DFT results

Formula, Symmetry, System, Method, Result
β-selenious anhydride, No. 26, -0.8% equibiaxial strain in (001), r2SCAN+D3(BJ), longest distance from O to its first shell of neighbours 1.804 Å
indium orthoniobate, No. 13, pressure: 8 GPa, HSE06, longest distance from O to its first shell of neighbours 2.126 Å; change in volume -3.919 %
ZnMg2O3, No. 71, -, r²SCAN, longest distance from O to its first shell of neighbours 2.141 Å
Ca2MgO3, Immm, at 1.5 GPa, r²SCAN, longest distance from O to its first shell of neighbours 2.405 Å; change in volume -1.145 %
RuO4, C2/c, at 1.5 GPa, HSE06+D3, longest distance from O to its first shell of neighbours 1.669 Å; change in volume -10.20 %
TiHfPb2O6, No. 44, pressure: 4 GPa, GGA-PBEsol, longest distance from O to its first shell of neighbours 2.091 Å; change in volume -3.200 %
orthorhombic lanthanum orthotantalate, -, -1.2% equibiaxial strain in (010), r²SCAN, longest distance from O to its first shell of neighbours 2.083 Å; strain normal to the (010) plane 1.231 %
V2HfSrO8, No. 12, -1.5% [001] uniaxial strain, r²SCAN, longest distance from O to its first shell of neighbours 1.754 Å; mean transverse strain 0.458 %
CdCa3O4, No. 47, -1.5% equibiaxial strain in (001), r²SCAN, longest distance from O to its first shell of neighbours 2.394 Å; strain normal to the (001) plane 1.052 %
sulfur(VI) oxide, No. 14, +1.5% equibiaxial strain in (001), r2SCAN+D3(BJ), longest distance from O to its first shell of neighbours 1.632 Å; strain normal to the (001) plane -0.863 %
ditantalum pentoxide, No. 65, pressure: 1.5 GPa, GGA-PBEsol, longest distance from O to its first shell of neighbours 2.191 Å; change in volume -0.641 %
ε-molybdic anhydride, -, +1.5% equibiaxial strain in (001), r2SCAN+rVV10, longest distance from O to its first shell of neighbours 1.959 Å; strain normal to the (001) plane -2.008 %